Relaxed structures from a DFT study of a neutral In atom on Si's site in clean Si(001)-2×1, with its top layer of P

They can include metastable forms, forms that only their symmetry keeps from distorting, and reference structures, such as a clean host or a free molecule. Many lattices were held, and may come from another functional. Learned potentials proposed many of the starting structures, and made any amorphous part.

A slab (32 H, 1 In, 16 P and 207 Si atoms, net moment 1 μB), relaxed in r2SCAN+rVV10 with the first 64 atoms held:
256
Lattice="15.3748 0 0 0 15.3748 0 0 0 32.5" pbc="T T F"
H 1.133 1.922 6
H 2.711 1.922 6
H 4.977 1.922 6
H 6.554 1.922 6
H 8.82 1.922 6
H 10.398 1.922 6
H 12.664 1.922 6
H 14.242 1.922 6
H 1.133 5.766 6
H 2.711 5.766 6
H 4.977 5.766 6
H 6.554 5.766 6
H 8.82 5.766 6
H 10.398 5.766 6
H 12.664 5.766 6
H 14.242 5.766 6
H 1.133 9.609 6
H 2.711 9.609 6
H 4.977 9.609 6
H 6.554 9.609 6
H 8.82 9.609 6
H 10.398 9.609 6
H 12.664 9.609 6
H 14.242 9.609 6
H 1.133 13.453 6
H 2.711 13.453 6
H 4.977 13.453 6
H 6.554 13.453 6
H 8.82 13.453 6
H 10.398 13.453 6
H 12.664 13.453 6
H 14.242 13.453 6
Si 0 1.922 6.968
Si 3.844 1.922 6.968
Si 7.687 1.922 6.968
Si 11.531 1.922 6.968
Si 0 5.766 6.968
Si 3.844 5.766 6.968
Si 7.687 5.766 6.968
Si 11.531 5.766 6.968
Si 0 9.609 6.968
Si 3.844 9.609 6.968
Si 7.687 9.609 6.968
Si 11.531 9.609 6.968
Si 0 13.453 6.968
Si 3.844 13.453 6.968
Si 7.687 13.453 6.968
Si 11.531 13.453 6.968
Si 0 0 8.327
Si 3.844 0 8.327
Si 7.687 0 8.327
Si 11.531 0 8.327
Si 0 3.844 8.327
Si 3.844 3.844 8.327
Si 7.687 3.844 8.327
Si 11.531 3.844 8.327
Si 0 7.687 8.327
Si 3.844 7.687 8.327
Si 7.687 7.687 8.327
Si 11.531 7.687 8.327
Si 0 11.531 8.327
Si 3.844 11.531 8.327
Si 7.687 11.531 8.327
Si 11.531 11.531 8.327
Si 1.922 0 9.677
Si 5.765 0 9.688
Si 9.609 0 9.677
Si 13.452 0.001 9.688
Si 1.922 3.843 9.677
Si 5.766 3.844 9.687
Si 9.609 3.843 9.677
Si 13.453 3.844 9.688
Si 1.922 7.686 9.677
Si 5.766 7.686 9.687
Si 9.609 7.686 9.677
Si 13.453 7.687 9.688
Si 1.922 11.529 9.677
Si 5.766 11.53 9.688
Si 9.609 11.53 9.677
Si 13.452 11.53 9.687
Si 1.923 1.922 11.03
Si 5.766 1.923 11.048
Si 9.608 1.922 11.029
Si 13.452 1.922 11.049
Si 1.923 5.765 11.029
Si 5.766 5.765 11.048
Si 9.608 5.765 11.028
Si 13.452 5.765 11.048
Si 1.923 9.607 11.03
Si 5.766 9.607 11.048
Si 9.609 9.608 11.029
Si 13.452 9.608 11.048
Si 1.924 13.452 11.028
Si 5.766 13.452 11.047
Si 9.608 13.453 11.028
Si 13.45 13.453 11.046
Si 0.011 1.923 12.394
Si 3.834 1.924 12.396
Si 7.698 1.923 12.396
Si 11.518 1.923 12.395
Si 0.011 5.764 12.393
Si 3.833 5.765 12.396
Si 7.698 5.764 12.396
Si 11.518 5.765 12.395
Si 0.012 9.606 12.395
Si 3.834 9.606 12.396
Si 7.699 9.607 12.396
Si 11.518 9.607 12.395
Si 0.011 13.452 12.389
Si 3.835 13.452 12.396
Si 7.698 13.452 12.395
Si 11.517 13.453 12.394
Si 0.017 11.532 13.746
Si 11.509 11.53 13.75
Si 0.019 15.373 13.746
Si 3.831 0.001 13.752
Si 7.705 0.001 13.752
Si 11.511 0 13.751
Si 0.016 3.845 13.753
Si 3.827 3.845 13.755
Si 7.702 3.844 13.756
Si 11.51 3.845 13.754
Si 0.018 7.684 13.752
Si 3.829 7.685 13.755
Si 7.705 7.685 13.755
Si 11.512 7.686 13.754
Si 3.829 11.528 13.751
Si 7.703 11.529 13.752
Si 5.769 0.003 15.077
Si 9.607 0.002 15.148
Si 13.454 0 15.065
Si 1.921 3.845 15.146
Si 5.765 3.846 15.08
Si 13.45 3.847 15.072
Si 1.923 7.684 15.146
Si 5.768 7.683 15.079
Si 13.452 7.683 15.072
Si 1.921 11.531 15.139
Si 5.766 11.527 15.076
Si 9.605 11.527 15.147
Si 13.452 11.531 15.063
Si 1.923 15.372 15.14
Si 9.606 3.846 15.151
Si 9.608 7.684 15.15
Si 5.766 1.925 16.423
Si 13.45 1.922 16.407
Si 5.767 5.764 16.429
Si 13.446 5.764 16.421
Si 5.767 9.604 16.421
Si 13.452 9.61 16.403
Si 5.768 13.452 16.414
Si 13.457 13.452 16.403
Si 1.918 1.919 16.511
Si 9.603 1.925 16.523
Si 1.922 5.764 16.523
Si 9.605 5.764 16.528
Si 1.918 9.611 16.509
Si 9.604 9.606 16.522
Si 1.931 13.452 16.513
Si 9.607 13.452 16.515
Si 3.889 1.918 17.818
Si 7.63 1.934 17.84
Si 11.585 1.925 17.817
Si 15.316 1.921 17.814
Si 3.897 5.765 17.835
Si 7.633 5.765 17.844
Si 11.58 5.765 17.836
Si 15.317 5.765 17.824
Si 3.89 9.613 17.815
Si 7.631 9.597 17.838
Si 11.589 9.607 17.813
Si 15.316 9.612 17.812
Si 3.905 13.452 17.827
Si 7.632 13.45 17.824
Si 11.59 13.451 17.808
Si 15.327 13.451 17.809
Si 3.926 0.002 19.183
Si 7.606 0 19.179
Si 3.914 3.831 19.18
Si 11.602 3.838 19.19
Si 15.288 3.838 19.176
Si 7.603 3.851 19.216
Si 3.909 7.701 19.178
Si 7.601 7.679 19.212
Si 11.602 7.696 19.184
Si 15.284 7.694 19.173
Si 3.931 11.528 19.181
Si 7.611 11.527 19.181
Si 11.618 11.53 19.164
Si 15.308 11.533 19.168
Si 11.617 15.373 19.161
Si 15.305 15.37 19.165
Si 1.91 3.838 20.371
Si 9.612 3.851 20.413
Si 1.905 7.696 20.369
Si 9.612 7.68 20.404
Si 1.929 11.531 20.372
Si 9.621 11.522 20.358
Si 1.924 15.372 20.373
Si 9.618 15.369 20.353
Si 5.77 0.005 20.703
Si 5.737 3.845 20.712
Si 13.449 3.845 20.698
Si 5.732 7.69 20.706
Si 13.447 7.691 20.695
Si 5.772 11.521 20.701
Si 13.464 11.537 20.671
Si 13.463 15.365 20.67
Si 1.834 5.767 21.639
Si 9.626 13.448 21.632
Si 1.926 1.918 21.658
Si 9.625 1.901 21.656
Si 9.635 5.767 21.696
Si 1.927 9.613 21.659
Si 9.625 9.618 21.666
Si 1.93 13.452 21.658
Si 5.78 1.922 22.142
Si 13.48 1.903 22.089
Si 5.586 5.769 22.1
Si 13.444 5.768 22.123
Si 5.787 9.608 22.142
Si 13.472 9.627 22.096
Si 5.771 13.45 22.109
Si 13.467 13.451 22.097
Si 11.354 1.845 23.199
Si 0.224 1.911 23.222
Si 3.621 1.919 23.232
Si 0.18 5.769 23.232
Si 3.508 5.771 23.2
Si 11.334 5.799 23.245
Si 0.222 9.623 23.22
Si 3.624 9.608 23.23
Si 11.349 9.662 23.213
Si 0.226 13.45 23.22
Si 7.927 13.444 23.197
Si 11.327 13.442 23.203
Si 3.629 13.452 23.228
Si 7.949 1.831 23.259
Si 7.951 9.683 23.269
In 7.755 5.846 23.465
P 10.819 3.77 24.412
P 8.626 3.633 24.546
P 0.743 3.837 24.493
P 3.034 3.851 24.486
P 0.743 7.697 24.494
P 3.035 7.683 24.489
P 10.846 7.774 24.495
P 0.769 11.536 24.498
P 3.067 11.532 24.499
P 8.477 11.592 24.495
P 10.781 11.559 24.5
P 8.484 15.305 24.492
P 10.782 15.335 24.492
P 0.772 15.369 24.497
P 3.068 15.372 24.501
P 8.619 7.961 24.671

A slab (32 H, 1 In, 16 P and 207 Si atoms, net moment 1 μB), relaxed in r2SCAN+rVV10 with the first 64 atoms held:
256
Lattice="15.3748 0 0 0 15.3748 0 0 0 32.5" pbc="T T F"
H 1.133 1.922 6
H 2.711 1.922 6
H 4.977 1.922 6
H 6.554 1.922 6
H 8.82 1.922 6
H 10.398 1.922 6
H 12.664 1.922 6
H 14.242 1.922 6
H 1.133 5.766 6
H 2.711 5.766 6
H 4.977 5.766 6
H 6.554 5.766 6
H 8.82 5.766 6
H 10.398 5.766 6
H 12.664 5.766 6
H 14.242 5.766 6
H 1.133 9.609 6
H 2.711 9.609 6
H 4.977 9.609 6
H 6.554 9.609 6
H 8.82 9.609 6
H 10.398 9.609 6
H 12.664 9.609 6
H 14.242 9.609 6
H 1.133 13.453 6
H 2.711 13.453 6
H 4.977 13.453 6
H 6.554 13.453 6
H 8.82 13.453 6
H 10.398 13.453 6
H 12.664 13.453 6
H 14.242 13.453 6
Si 0 1.922 6.968
Si 3.844 1.922 6.968
Si 7.687 1.922 6.968
Si 11.531 1.922 6.968
Si 0 5.766 6.968
Si 3.844 5.766 6.968
Si 7.687 5.766 6.968
Si 11.531 5.766 6.968
Si 0 9.609 6.968
Si 3.844 9.609 6.968
Si 7.687 9.609 6.968
Si 11.531 9.609 6.968
Si 0 13.453 6.968
Si 3.844 13.453 6.968
Si 7.687 13.453 6.968
Si 11.531 13.453 6.968
Si 0 0 8.327
Si 3.844 0 8.327
Si 7.687 0 8.327
Si 11.531 0 8.327
Si 0 3.844 8.327
Si 3.844 3.844 8.327
Si 7.687 3.844 8.327
Si 11.531 3.844 8.327
Si 0 7.687 8.327
Si 3.844 7.687 8.327
Si 7.687 7.687 8.327
Si 11.531 7.687 8.327
Si 0 11.531 8.327
Si 3.844 11.531 8.327
Si 7.687 11.531 8.327
Si 11.531 11.531 8.327
Si 1.922 0.001 9.678
Si 5.766 0.001 9.687
Si 9.609 0.001 9.678
Si 13.453 0.003 9.686
Si 1.922 3.844 9.678
Si 5.766 3.844 9.687
Si 9.609 3.844 9.678
Si 13.453 3.844 9.687
Si 1.922 7.687 9.678
Si 5.766 7.687 9.687
Si 9.609 7.687 9.678
Si 13.453 7.687 9.688
Si 1.922 11.53 9.678
Si 5.766 11.53 9.687
Si 9.609 11.53 9.678
Si 13.453 11.529 9.686
Si 1.923 1.922 11.031
Si 5.766 1.923 11.048
Si 9.609 1.923 11.031
Si 13.453 1.923 11.049
Si 1.923 5.765 11.031
Si 5.766 5.765 11.048
Si 9.609 5.766 11.031
Si 13.453 5.766 11.048
Si 1.923 9.609 11.031
Si 5.766 9.608 11.048
Si 9.609 9.609 11.031
Si 13.453 9.608 11.049
Si 1.922 13.453 11.029
Si 5.766 13.453 11.044
Si 9.609 13.453 11.029
Si 13.453 13.453 11.04
Si 0.011 1.923 12.397
Si 3.835 1.923 12.396
Si 7.698 1.923 12.397
Si 11.521 1.924 12.397
Si 0.011 5.765 12.396
Si 3.834 5.765 12.397
Si 7.698 5.765 12.397
Si 11.521 5.766 12.396
Si 0.011 9.608 12.396
Si 3.834 9.608 12.396
Si 7.697 9.608 12.396
Si 11.521 9.608 12.397
Si 0.007 13.452 12.388
Si 3.835 13.453 12.393
Si 7.697 13.452 12.393
Si 11.525 13.453 12.389
Si 0.014 11.533 13.748
Si 11.517 11.535 13.748
Si 0.015 15.371 13.748
Si 11.518 15.372 13.748
Si 3.83 -0.001 13.751
Si 7.703 -0.001 13.75
Si 0.019 3.845 13.755
Si 3.83 3.844 13.756
Si 7.703 3.844 13.756
Si 11.514 3.846 13.756
Si 0.018 7.685 13.755
Si 3.83 7.687 13.755
Si 7.702 7.686 13.755
Si 11.514 7.686 13.755
Si 3.83 11.532 13.751
Si 7.703 11.532 13.751
Si 5.766 0.001 15.077
Si 13.454 0.002 15.075
Si 1.925 3.845 15.147
Si 5.766 3.846 15.082
Si 9.608 3.845 15.147
Si 13.454 3.846 15.078
Si 1.924 7.686 15.147
Si 5.766 7.685 15.082
Si 9.608 7.685 15.147
Si 13.454 7.685 15.077
Si 1.92 11.537 15.135
Si 5.766 11.53 15.078
Si 9.612 11.536 15.136
Si 13.453 11.529 15.074
Si 1.921 15.369 15.136
Si 9.612 15.369 15.135
Si 5.766 1.922 16.422
Si 13.454 1.925 16.421
Si 5.766 5.766 16.43
Si 13.454 5.766 16.424
Si 5.766 9.609 16.422
Si 13.453 9.606 16.42
Si 5.766 13.453 16.421
Si 13.454 13.453 16.413
Si 1.92 1.913 16.503
Si 9.614 1.912 16.503
Si 1.932 5.766 16.523
Si 9.601 5.765 16.524
Si 1.919 9.619 16.503
Si 9.613 9.618 16.503
Si 1.93 13.453 16.514
Si 9.603 13.453 16.514
Si 3.883 1.917 17.815
Si 7.65 1.916 17.813
Si 11.579 1.924 17.821
Si 15.33 1.925 17.821
Si 3.901 5.766 17.844
Si 7.632 5.765 17.844
Si 11.579 5.766 17.826
Si 15.329 5.766 17.825
Si 3.883 9.615 17.813
Si 7.649 9.614 17.814
Si 11.578 9.606 17.82
Si 15.329 9.607 17.821
Si 3.901 13.453 17.833
Si 7.632 13.452 17.833
Si 11.579 13.453 17.813
Si 15.329 13.453 17.813
Si 3.927 0.004 19.189
Si 7.606 0.003 19.188
Si 11.602 -0.001 19.17
Si 3.922 3.823 19.18
Si 7.612 3.82 19.179
Si 11.595 3.845 19.184
Si 15.314 3.845 19.184
Si 3.921 7.71 19.18
Si 7.611 7.709 19.181
Si 11.594 7.687 19.184
Si 15.313 7.687 19.184
Si 3.927 11.527 19.188
Si 7.605 11.526 19.188
Si 11.602 11.533 19.17
Si 15.306 11.533 19.17
Si 15.307 15.373 19.17
Si 1.925 0.004 20.382
Si 9.609 0.004 20.379
Si 1.932 3.858 20.403
Si 9.602 3.856 20.402
Si 1.932 7.676 20.402
Si 9.601 7.674 20.403
Si 1.925 11.527 20.38
Si 9.609 11.526 20.38
Si 5.767 3.761 20.654
Si 13.455 3.838 20.672
Si 13.453 7.694 20.672
Si 5.765 7.769 20.656
Si 5.766 11.539 20.718
Si 13.454 11.541 20.665
Si 5.767 15.366 20.718
Si 13.454 15.366 20.665
Si 1.917 1.926 21.669
Si 9.616 1.924 21.668
Si 1.91 5.767 21.718
Si 9.623 5.764 21.717
Si 1.917 9.607 21.669
Si 9.616 9.606 21.669
Si 1.923 13.452 21.656
Si 9.611 13.452 21.655
Si 5.767 1.909 22.13
Si 13.455 1.905 22.077
Si 13.454 5.766 22.074
Si 5.766 9.621 22.13
Si 13.454 9.627 22.078
Si 5.766 13.453 22.124
Si 13.454 13.453 22.094
In 5.767 5.763 22.282
Si 0.189 1.899 23.208
Si 11.345 1.897 23.208
Si 0.158 5.769 23.211
Si 11.376 5.765 23.21
Si 0.189 9.635 23.209
Si 11.344 9.634 23.208
Si 0.213 13.453 23.213
Si 3.618 13.452 23.229
Si 7.915 13.453 23.227
Si 11.32 13.453 23.213
Si 3.604 1.932 23.253
Si 7.929 1.931 23.253
Si 3.603 9.602 23.254
Si 7.929 9.601 23.253
Si 3.485 5.77 23.412
Si 8.05 5.763 23.412
P 0.65 3.821 24.476
P 10.887 3.82 24.477
P 0.648 7.713 24.48
P 10.884 7.712 24.476
P 0.754 11.541 24.488
P 3.045 11.537 24.497
P 8.488 11.537 24.494
P 10.777 11.54 24.485
P 0.756 15.367 24.485
P 3.045 15.37 24.494
P 8.487 15.369 24.494
P 10.777 15.366 24.486
P 2.91 3.815 24.561
P 8.625 3.811 24.563
P 2.911 7.721 24.565
P 8.624 7.718 24.561

A slab (32 H, 1 In, 16 P and 207 Si atoms, net moment 1 μB), relaxed in r2SCAN+rVV10 with the first 64 atoms held:
256
Lattice="15.3748 0 0 0 15.3748 0 0 0 32.5" pbc="T T F"
H 1.133 1.922 6
H 2.711 1.922 6
H 4.977 1.922 6
H 6.554 1.922 6
H 8.82 1.922 6
H 10.398 1.922 6
H 12.664 1.922 6
H 14.242 1.922 6
H 1.133 5.766 6
H 2.711 5.766 6
H 4.977 5.766 6
H 6.554 5.766 6
H 8.82 5.766 6
H 10.398 5.766 6
H 12.664 5.766 6
H 14.242 5.766 6
H 1.133 9.609 6
H 2.711 9.609 6
H 4.977 9.609 6
H 6.554 9.609 6
H 8.82 9.609 6
H 10.398 9.609 6
H 12.664 9.609 6
H 14.242 9.609 6
H 1.133 13.453 6
H 2.711 13.453 6
H 4.977 13.453 6
H 6.554 13.453 6
H 8.82 13.453 6
H 10.398 13.453 6
H 12.664 13.453 6
H 14.242 13.453 6
Si 0 1.922 6.968
Si 3.844 1.922 6.968
Si 7.687 1.922 6.968
Si 11.531 1.922 6.968
Si 0 5.766 6.968
Si 3.844 5.766 6.968
Si 7.687 5.766 6.968
Si 11.531 5.766 6.968
Si 0 9.609 6.968
Si 3.844 9.609 6.968
Si 7.687 9.609 6.968
Si 11.531 9.609 6.968
Si 0 13.453 6.968
Si 3.844 13.453 6.968
Si 7.687 13.453 6.968
Si 11.531 13.453 6.968
Si 0 0 8.327
Si 3.844 0 8.327
Si 7.687 0 8.327
Si 11.531 0 8.327
Si 0 3.844 8.327
Si 3.844 3.844 8.327
Si 7.687 3.844 8.327
Si 11.531 3.844 8.327
Si 0 7.687 8.327
Si 3.844 7.687 8.327
Si 7.687 7.687 8.327
Si 11.531 7.687 8.327
Si 0 11.531 8.327
Si 3.844 11.531 8.327
Si 7.687 11.531 8.327
Si 11.531 11.531 8.327
Si 1.922 0.003 9.675
Si 5.765 0 9.688
Si 9.609 0.001 9.677
Si 13.453 0.001 9.689
Si 1.922 3.845 9.676
Si 5.765 3.844 9.688
Si 9.609 3.844 9.677
Si 13.453 3.844 9.688
Si 1.922 7.686 9.676
Si 5.765 7.687 9.688
Si 9.609 7.686 9.677
Si 13.453 7.687 9.688
Si 1.922 11.528 9.675
Si 5.765 11.531 9.688
Si 9.609 11.53 9.677
Si 13.453 11.531 9.688
Si 1.922 1.924 11.029
Si 5.765 1.923 11.05
Si 9.609 1.923 11.03
Si 13.453 1.923 11.05
Si 1.922 5.765 11.028
Si 5.765 5.765 11.05
Si 9.609 5.765 11.03
Si 13.453 5.765 11.05
Si 1.922 9.607 11.029
Si 5.765 9.608 11.049
Si 9.609 9.608 11.03
Si 13.453 9.608 11.05
Si 1.922 13.453 11.017
Si 5.765 13.453 11.048
Si 9.61 13.453 11.027
Si 13.454 13.453 11.048
Si 0.012 1.924 12.397
Si 3.831 1.924 12.397
Si 7.698 1.923 12.397
Si 11.519 1.923 12.397
Si 0.013 5.765 12.395
Si 3.83 5.765 12.395
Si 7.698 5.765 12.397
Si 11.519 5.765 12.397
Si 0.012 9.606 12.396
Si 3.831 9.607 12.397
Si 7.698 9.607 12.396
Si 11.52 9.607 12.397
Si 0.019 13.452 12.386
Si 3.825 13.453 12.386
Si 7.7 13.452 12.393
Si 11.519 13.452 12.393
Si 0.025 11.534 13.745
Si 3.817 11.534 13.745
Si 0.025 15.37 13.745
Si 3.818 15.371 13.745
Si 7.705 -0.001 13.751
Si 11.512 -0.001 13.751
Si 0.017 3.846 13.757
Si 3.824 3.846 13.757
Si 7.703 3.844 13.757
Si 11.512 3.844 13.757
Si 0.017 7.684 13.756
Si 3.824 7.684 13.756
Si 7.704 7.686 13.756
Si 11.512 7.686 13.756
Si 7.705 11.531 13.751
Si 11.512 11.531 13.751
Si 9.608 0.001 15.148
Si 5.763 3.845 15.077
Si 13.452 3.845 15.077
Si 5.763 7.683 15.077
Si 13.453 7.683 15.077
Si 5.756 11.538 15.057
Si 9.608 11.529 15.147
Si 13.461 11.538 15.057
Si 5.756 15.366 15.058
Si 13.461 15.366 15.058
Si 1.921 0.002 15.151
Si 1.921 3.846 15.154
Si 9.608 3.843 15.152
Si 1.92 7.683 15.154
Si 9.608 7.686 15.151
Si 1.921 11.528 15.151
Si 5.748 1.908 16.396
Si 13.467 1.907 16.396
Si 5.769 5.764 16.429
Si 13.446 5.764 16.429
Si 5.748 9.621 16.395
Si 13.466 9.621 16.395
Si 5.76 13.452 16.409
Si 13.455 13.451 16.409
Si 1.921 1.924 16.528
Si 9.607 1.921 16.523
Si 1.92 5.764 16.533
Si 9.607 5.764 16.527
Si 1.92 9.604 16.528
Si 9.607 9.609 16.523
Si 1.921 13.452 16.521
Si 9.607 13.452 16.518
Si 3.901 1.923 17.83
Si 7.606 1.907 17.801
Si 11.608 1.907 17.8
Si 15.314 1.923 17.83
Si 3.902 5.764 17.839
Si 7.637 5.764 17.842
Si 11.576 5.764 17.841
Si 15.313 5.764 17.839
Si 3.9 9.605 17.829
Si 7.606 9.621 17.8
Si 11.608 9.621 17.8
Si 15.314 9.605 17.83
Si 3.898 13.451 17.825
Si 7.626 13.451 17.82
Si 11.588 13.451 17.819
Si 15.317 13.451 17.824
Si 3.93 3.842 19.2
Si 7.587 3.812 19.164
Si 11.625 3.812 19.162
Si 15.284 3.841 19.2
Si 3.928 7.686 19.199
Si 7.586 7.716 19.163
Si 11.624 7.716 19.162
Si 15.284 7.686 19.2
Si 3.92 11.529 19.184
Si 7.603 11.53 19.178
Si 11.61 11.53 19.177
Si 15.293 11.529 19.184
Si 3.92 15.373 19.185
Si 7.602 15.372 19.178
Si 11.61 15.372 19.177
Si 15.293 15.372 19.184
Si 9.606 3.663 20.279
Si 9.605 7.861 20.278
Si 1.919 3.838 20.381
Si 1.919 7.689 20.382
Si 1.919 11.529 20.38
Si 9.606 11.557 20.37
Si 9.606 15.341 20.37
Si 1.919 15.371 20.38
Si 5.776 3.845 20.724
Si 13.436 3.846 20.722
Si 5.774 7.681 20.723
Si 13.435 7.681 20.722
Si 5.763 11.531 20.697
Si 13.448 11.532 20.697
Si 5.763 15.37 20.698
Si 13.448 15.37 20.696
In 9.615 5.762 21.575
Si 1.918 1.917 21.666
Si 9.605 1.857 21.663
Si 1.918 5.763 21.658
Si 1.918 9.609 21.666
Si 9.605 9.666 21.664
Si 9.603 13.449 21.658
Si 1.917 13.45 21.664
Si 5.758 1.912 22.128
Si 13.45 1.912 22.125
Si 5.758 9.613 22.127
Si 13.45 9.614 22.125
Si 5.758 13.45 22.12
Si 13.446 13.45 22.119
Si 5.753 5.763 22.172
Si 13.458 5.763 22.171
Si 0.217 1.915 23.234
Si 3.615 1.914 23.237
Si 7.903 1.869 23.235
Si 11.305 1.871 23.236
Si 0.234 5.763 23.231
Si 3.6 5.763 23.233
Si 0.217 9.612 23.234
Si 3.615 9.611 23.237
Si 7.903 9.652 23.235
Si 11.306 9.653 23.236
Si 3.615 13.45 23.233
Si 7.903 13.449 23.226
Si 11.301 13.449 23.228
Si 0.214 13.451 23.23
Si 7.834 5.764 23.376
Si 11.381 5.763 23.382
P 0.768 3.839 24.504
P 3.061 3.839 24.506
P 8.48 3.785 24.498
P 10.733 3.785 24.504
P 0.768 7.687 24.504
P 3.061 7.686 24.506
P 8.479 7.738 24.503
P 10.733 7.74 24.506
P 0.764 11.532 24.507
P 3.061 11.532 24.51
P 8.452 11.552 24.518
P 10.752 11.552 24.519
P 8.452 15.345 24.518
P 10.752 15.346 24.519
P 0.764 15.369 24.507
P 3.062 15.369 24.51
